CsWBr<sub>6</sub> [R-3m, rhombohedral], ε<sub>biax</sub> = +4.5% in the (0001) plane, all other strains zero by r2SCAN → density of states N(E) averaged over approximately E<sub>F</sub> ± 0.2 eV 1.472 states/eV per atom, strain energy 8.356 meV/atom, mean biaxial stress (tension positive) 0.631 GPa
Eu<sub>2</sub>CdBi<sub>2</sub> [Cmc2<sub>1</sub>, orthorhombic] by LDA+U → density of states N(E) averaged over approximately E<sub>F</sub> ± 0.2 eV 0.061 states/eV per atom, spin polarization P close to the Fermi level 33.90 %, largest on-site spin moment 6.765 μB
Ga2Al2N3P [P3m1], +2.4% uniaxial strain along [1-100], other dimensions held by HISS → density of states N(E) averaged over approximately E<sub>F</sub> ± 0.2 eV 0.010 states/eV per atom
Sr<sub>2</sub>PdAgN [P4/mmm, tetragonal] by r2SCAN+SOC → density of states N(E) averaged over approximately E<sub>F</sub> ± 0.2 eV 0.483 states/eV per atom
Mo<sub>3</sub>Cu [Pm-3n, cubic] by PBEsol → density of states N(E) averaged over approximately E<sub>F</sub> ± 0.2 eV 0.770 states/eV per atom, G<sub>H</sub> 108.2 GPa, VRH Young's modulus 284.6 GPa, elastic stiffness constant C<sub>11</sub> 480.2 GPa, elastic stiffness constant C<sub>12</sub> 145.9 GPa, elastic stiffness constant C<sub>44</sub> 80.23 GPa
LaCaAuAg [F-43m, cubic], with the lattice vectors of SrCaAuAg by HSE06 → density of states N(E) averaged over approximately E<sub>F</sub> ± 0.2 eV 0.731 states/eV per atom, mean Fermi velocity ⟨v<sub>F</sub>⟩ 5.166 10⁵ m/s
In<sub>3</sub>Te<sub>4</sub> [R-3m, rhombohedral], -0.5% biaxial strain parallel to (0001) by LDA → density of states N(E) averaged over approximately E<sub>F</sub> ± 0.2 eV 0.239 states/eV per atom, strain energy 0.276 meV/atom, mean biaxial stress (tension positive) -0.385 GPa
AuCoP [P4/nmm] by PBEsol → density of states N(E) averaged over approximately E<sub>F</sub> ± 0.2 eV 0.996 states/eV per atom
ZrMoSe<sub>3</sub>Te [P3m1, trigonal] by OFR2 → density of states N(E) averaged over approximately E<sub>F</sub> ± 0.2 eV 0.377 states/eV per atom
YFe<sub>2</sub>SiP [I4mm, tetragonal] by r2SCAN+SOC → density of states N(E) averaged over approximately E<sub>F</sub> ± 0.2 eV 0.485 states/eV per atom
Sc<sub>2</sub>C [I4<sub>1</sub>/amd, tetragonal], with the lattice vectors of Sc<sub>2</sub>O by WC → density of states N(E) averaged over approximately E<sub>F</sub> ± 0.2 eV 0.804 states/eV per atom
PtNiCu6 [P4/mmm] by WC → density of states N(E) averaged over approximately E<sub>F</sub> ± 0.2 eV 0.538 states/eV per atom
BaGeO [R-3m] by HSE06 → density of states N(E) averaged over approximately E<sub>F</sub> ± 0.2 eV 0.246 states/eV per atom
Y<sub>3</sub>CuZn<sub>2</sub> [P-3m1, trigonal], with the lattice vectors of Y<sub>3</sub>AuZn<sub>2</sub> by PBEsol → density of states N(E) averaged over approximately E<sub>F</sub> ± 0.2 eV 1.039 states/eV per atom, directionally averaged bare plasma frequency 3.152 eV, unscreened plasma energy in the basal plane 3.360 eV, Drude ħω_p (c-axis component) 2.687 eV, ⟨ρλ⟩ (orientational average) 17.56 10⁻¹⁶ Ω m², product of resistivity and electron mean free path in the ab plane 15.76 10⁻¹⁶ Ω m²
Ti<sub>2</sub>WIn [P4/mmm, tetragonal], ε = +3% along [110], all other strain components zero by WC → density of states N(E) averaged over approximately E<sub>F</sub> ± 0.2 eV 0.678 states/eV per atom, mean Fermi velocity ⟨v<sub>F</sub>⟩ 3.202 10⁵ m/s
NaCl-type GaTe by PBEsol → density of states N(E) averaged over approximately E<sub>F</sub> ± 0.2 eV 0.386 states/eV per atom, mean Fermi velocity ⟨v<sub>F</sub>⟩ 11.77 10⁵ m/s
TiNb<sub>6</sub>In [Pm-3, cubic] by LDA → density of states N(E) averaged over approximately E<sub>F</sub> ± 0.2 eV 1.243 states/eV per atom
Rh<sub>2</sub>Ni<sub>3</sub> [Immm, orthorhombic], -1.5% biaxial strain parallel to (100) by MS-PBEl → density of states N(E) averaged over approximately E<sub>F</sub> ± 0.2 eV 1.127 states/eV per atom, spin polarization P close to the Fermi level -39.77 %, largest on-site spin moment 0.890 μB
Hf2TiSe3Te3 [P3m1], +4.5% uniaxial strain along [11-20], other dimensions held by r2SCAN+D3(BJ)+SOC → density of states N(E) averaged over approximately E<sub>F</sub> ± 0.2 eV 0.212 states/eV per atom
Ni<sub>2</sub>C [Pnnm, orthorhombic] by HSE06 → density of states N(E) averaged over approximately E<sub>F</sub> ± 0.2 eV 0.165 states/eV per atom
HfZrAu<sub>2</sub> [P4mm, tetragonal] by HSE06 → density of states N(E) averaged over approximately E<sub>F</sub> ± 0.2 eV 0.416 states/eV per atom, mean Fermi velocity ⟨v<sub>F</sub>⟩ 5.357 10⁵ m/s, G<sub>H</sub> 68.36 GPa, VRH Young's modulus 177.1 GPa, elastic stiffness constant C<sub>11</sub> 199.3 GPa, elastic stiffness constant C<sub>12</sub> 118.6 GPa
Ca<sub>4</sub>Pd<sub>4</sub>ZnAg [C2/m, monoclinic] by MS0 → density of states N(E) averaged over approximately E<sub>F</sub> ± 0.2 eV 0.358 states/eV per atom
Ca<sub>2</sub>CuZn<sub>3</sub> [R-3m, rhombohedral] by vdW-DF-C09 → density of states N(E) averaged over approximately E<sub>F</sub> ± 0.2 eV 0.531 states/eV per atom
HfTiVN<sub>3</sub> [P3m1, trigonal], ε<sub>biax</sub> = +1.6% in the (0001) plane, all other strains zero by PBEsol → density of states N(E) averaged over approximately E<sub>F</sub> ± 0.2 eV 0.522 states/eV per atom, strain energy 9.878 meV/atom, mean biaxial stress (tension positive) 9.661 GPa
V<sub>4</sub>IrAu [P4/mmm, tetragonal] by TM (remark: doubtful: the cell isn't fully relaxed) → density of states N(E) averaged over approximately E<sub>F</sub> ± 0.2 eV 1.519 states/eV per atom
LaSc<sub>3</sub>S<sub>4</sub> [Pm-3m, cubic], -1.5% biaxial strain parallel to (001) by WC → density of states N(E) averaged over approximately E<sub>F</sub> ± 0.2 eV 0.535 states/eV per atom, strain energy 7.701 meV/atom, mean biaxial stress (tension positive) -4.327 GPa
LaWO<sub>4</sub> [Cmmm, orthorhombic] by r2SCAN-L (remark: doubtful: a missing or small moment may come from starting with too little spin, or none) → density of states N(E) averaged over approximately E<sub>F</sub> ± 0.2 eV 0.418 states/eV per atom
LuSc<sub>2</sub>S<sub>3</sub> [P-3m1, trigonal] by MS1 → density of states N(E) averaged over approximately E<sub>F</sub> ± 0.2 eV 0.477 states/eV per atom
Ti<sub>4</sub>C<sub>5</sub> [I4/m, tetragonal] by MS-B86bl → density of states N(E) averaged over approximately E<sub>F</sub> ± 0.2 eV 0.350 states/eV per atom
TiRuPt [P6<sub>3</sub>/mmc, hexagonal] by PBEsol → density of states N(E) averaged over approximately E<sub>F</sub> ± 0.2 eV 0.615 states/eV per atom, G<sub>H</sub> 71.93 GPa, VRH Young's modulus 196.8 GPa, elastic stiffness constant C<sub>11</sub> 372.0 GPa, elastic stiffness constant C<sub>12</sub> 249.1 GPa, elastic stiffness constant C<sub>13</sub> 135.7 GPa
MoRhPt<sub>2</sub>Al<sub>4</sub> [P4mm, tetragonal] by HSE06 → density of states N(E) averaged over approximately E<sub>F</sub> ± 0.2 eV 0.500 states/eV per atom
CeFeGe3 [I4mm], +2% uniaxial strain along [001] by LDA (remark: doubtful: the average over energy may be far from the value at the Fermi level itself, and can even change the other way) → density of states N(E) averaged over approximately E<sub>F</sub> ± 0.2 eV 1.254 states/eV per atom